First-principles data

amorphous TiO<sub>2</sub> network, one H2 molecule, at one cell's bottleneck, in a ring of 5 Ti and 5 O atoms, centred 1.67 Å from the nearest atom of the undisturbed glass, closest contact H to O 2.03 Å, at the transition state by r²SCAN+rVV10 (remark: a learned potential made the glass; for the intact gas, which may also react with the glass) -> ω<sub>harm</sub> of the guest (highest mode, fixed host) 4430 cm⁻¹, 2nd largest harmonic wavenumber of the guest species with the host immobilized 990 cm⁻¹, harmonic vibrational frequency of the guest's 3rd highest mode with the glass atoms frozen 690 cm⁻¹, harmonic wavenumber ν̃ of the 4th highest guest mode in a rigid glass matrix 610 cm⁻¹, harmonic wavenumber ν̃ of the 5th highest guest mode in a rigid glass matrix 540 cm⁻¹
organosilicate glass (SiCOH) with CH2 as a quarter of its bridges (modelled as Si32C16O48H32), one CH4 molecule, at one cell's lowest site, centred 2.69 Å from the nearest atom of the undisturbed glass, closest contact H to H 2.36 Å, at rest by r²SCAN+rVV10 (remark: the glass is a bond-switching model) -> harmonic wavenumber ν̃ of the 13th highest guest mode in a rigid glass matrix 110 cm⁻¹, harmonic wavenumber ν̃ of the 14th highest guest mode in a rigid glass matrix 100 cm⁻¹, harmonic wavenumber ν̃ of the 15th highest guest mode in a rigid glass matrix 70 cm⁻¹
bond-switching model of amorphous SiO<sub>2</sub> at normal density, one NH3 molecule, at one cell's bottleneck, in a ring of 7 Si and 7 O atoms, centred 2.23 Å from the nearest atom of the undisturbed glass, closest contact H to O 1.87 Å, at the transition state by r²SCAN+rVV10 (remark: the glass is a bond-switching model; a lower path may be missing) -> harmonic wavenumber ν̃ of the 7th highest guest mode in a rigid glass matrix 650 cm⁻¹, harmonic wavenumber ν̃ of the 8th highest guest mode in a rigid glass matrix 450 cm⁻¹, harmonic wavenumber ν̃ of the 9th highest guest mode in a rigid glass matrix 350 cm⁻¹, harmonic wavenumber ν̃ of the 10th highest guest mode in a rigid glass matrix 280 cm⁻¹, harmonic wavenumber ν̃ of the 11th highest guest mode in a rigid glass matrix 190 cm⁻¹
amorphous Al2O3, one H2O molecule, at one cell's lowest site, centred 1.59 Å from the nearest atom of the undisturbed glass, closest contact H to O 1.64 Å, at rest by r²SCAN+rVV10 (remark: a learned potential made the glass; bonds of the glass change; for the intact gas, which may also react with the glass) -> harmonic wavenumber ν̃ of the 7th highest guest mode in a rigid glass matrix 490 cm⁻¹, harmonic wavenumber ν̃ of the 8th highest guest mode in a rigid glass matrix 290 cm⁻¹, harmonic wavenumber ν̃ of the 9th highest guest mode in a rigid glass matrix 280 cm⁻¹